First-principles data

We ran GGA-PBEsol on orthorhombic ordered GaP$_{0.125}$As$_{0.75}$Sb$_{0.125}$ (Pmm2) and found that its largest Ga–ligand distance in the first coordination shell is 2.590 Å.